Calculated properties

MoAl5 (space group R32, #155) by LAK (remark: doubtful: it includes the strain energy of another functional's geometry) -> formation energy -0.27 eV/atom
Y4CoCuS2 (space group Amm2, #38) by SevenNet-0 (machine-learned potential) -> formation energy -1.12 eV/atom
Hf2IrRhCo2Ga2 (space group P-4m2, #115) by TPSS (remark: doubtful: it includes the strain energy of another functional's geometry) -> formation energy -0.69 eV/atom
In4Al3P5As2 (space group R3m) by BLYP+D3 (remark: doubtful: it includes the strain energy of another functional's geometry) -> formation energy -0.53 eV/atom
Cu2CdSnS3Se (space group Cm, #8), Cm ordering, 50% unlike pairs by GGA-PBEsol -> formation energy -0.34 eV/atom
Hf3NbRu3Co (space group Amm2, #38) by r²SCAN -> formation energy -0.64 eV/atom
ordered Mg0.4Hg0.6S0.4Te0.6 (space group R3m, #160) by MACE-MPA-0 (machine-learned potential) -> formation energy -0.48 eV/atom
TlAsP2S6 (space group P21, #4) by r²SCAN -> formation energy -0.34 eV/atom
ordered NbS0.5Se0.5Te (space group P3m1, #156), P3m1 ordering, 4% unlike pairs by LDA (remark: doubtful: it includes the strain energy of another functional's geometry) -> formation energy -0.73 eV/atom
Ti5Pb (space group Cmmm, #65) by SOGGA11 -> formation energy -0.12 eV/atom
LaPtGa2 (space group Cmmm, #65) by rMS-RPBEl -> formation energy -0.93 eV/atom
Mg2PbH6 (space group P-31m, #162) by GGA-PBEsol -> formation energy 0.03 eV/atom
Lu3AlO6 (space group Cmc21, #36) by MS0 (remark: doubtful: it includes the strain energy of another functional's geometry) -> formation energy -3.61 eV/atom
Rh2Al2Si (space group P-3m1, #164) by mBEEF -> formation energy -0.89 eV/atom
Ag4Ru5 (space group I4/mmm, #139) by GGA-PBEsol -> formation energy 0.19 eV/atom
ordered Ga0.5In1.5NSb (space group Pm, #6) by OFR2 (remark: doubtful: it includes the strain energy of another functional's geometry) -> formation energy -0.05 eV/atom
CsKNaYCl6 (space group F-43m, #216) by PET-OMAD-S (machine-learned potential) -> formation energy -2.15 eV/atom
SrPdBr6 (space group R-3, #148) by SevenNet-l3i5 (machine-learned potential) -> formation energy -0.96 eV/atom
B4NPAs2 (space group P-4m2, #115) by WC -> formation energy -0.11 eV/atom
MnSi (space group Pm-3m, #221) by GGA-PBEsol -> formation energy -0.47 eV/atom [experiment: MnSi (P213): formation enthalpy = -0.314 eV/atom (298 K)]
GeIn2Te4 (space group I-4, #82) by GGA-PBEsol -> formation energy -0.12 eV/atom
PbAl2ZrO6 (space group R32, #155) by r²SCAN -> formation energy -2.85 eV/atom
Fe7SnAl4 (space group P-3m1, #164) by GGA-PBEsol -> formation energy -0.16 eV/atom
PS2 (space group P-3m1, #164) by r2SCAN+rVV10 -> formation energy -0.10 eV/atom